DFT results

## VCr2Pt8(001) (space group #71), 11.5-Å-thick slab
r2SCAN+rVV10 results
remark: doubtful: it includes the strain energy of another functional's geometry
specific surface energy: 2.43 J/m2

## YMn2PN(100) (space group #63), 3.6-Å-thick slab
r2SCAN+rVV10 results
specific surface energy: 1.74 J/m2

## Na2CdGeO4 (space group I-4), (100) surface, 12.8 Å film
mBEEF results
remark: doubtful: it includes the strain energy of another functional's geometry
specific surface energy: 1.03 J/m2

## CdZnSSe(110) (space group #31), 14.0-Å-thick slab
PBEsol+D3 results
remark: doubtful: it includes the strain energy of another functional's geometry
specific surface energy: 0.60 J/m2

## Fe3Co4Ge2 (space group P-3m1), (0001) surface, 7.4 Å film
r2SCAN results
specific surface energy: 2.37 J/m2

## Ba8CuGa2(110) (space group #12), 10.8-Å-thick slab
r2SCAN+SOC results
specific surface energy: 0.36 J/m2

## CaPt4Ge2(001) (space group #136), 5.9-Å-thick slab
r2SCAN results
specific surface energy: 1.41 J/m2

## AuCu5(10-10) (space group #189), 11.7-Å-thick slab
r2SCAN results
specific surface energy: 1.60 J/m2

## Ag2GeS3(001) (space group #14), 11.7-Å-thick slab
PBEsol results
specific surface energy: 0.17 J/m2

## Ca2PdAu (space group Fm-3m), (110) surface, 12.5 Å film
r2SCAN results
specific surface energy: 0.74 J/m2

## La2AgSi2(010) (space group #12), 4.4-Å-thick slab
r2SCAN results
remark: doubtful: it includes the strain energy of another functional's geometry
specific surface energy: 1.11 J/m2

## CuAl2Se3I(010) (space group #8), 9.7-Å-thick slab
r2SCAN results
specific surface energy: 0.50 J/m2